{"compound": "amorphous SiO2 film on amorphous InGaZnO4", "system": "O atom (bonded to 1 Ga at 1.83 Å and 3 Zn at 2.02 to 2.27 Å; 6.9 Å into the amorphous InGaZnO4 from the interface) in a stack", "method": "r²SCAN ΔSCF on HSE06 geometries", "remark": "atoms' shifts narrowly missed their lab check; one small model of the interface", "O 1s chemical shift from the average binding energy in the bulk-like region of the amorphous InGaZnO4 [eV]": 0.15}
{"compound": "amorphous Al2O3 surface bearing 7.2 OH groups per nm²", "system": "reaction C4H10O3P* + H* → C4H10 + HO3P* at a full inhibitor layer of butylphosphonic acid (bound by BuPO3H2 + OH* → PC4H10O3* + H2O; 5.4 per nm²), 1.11 nm² cell", "method": "transition-state theory on HSE06-D3(BJ)//r²SCAN+rVV10", "remark": "r2SCAN+rVV10 missed its lab check on layers' densities and losses; a higher saddle may lie on the way; one patch of a glass that a learned potential made; other bonds change too; the slab has a lower form; with estimated vibrations", "log10 of the forward reaction rate constant in s⁻¹, T = 250 °C": -20.5}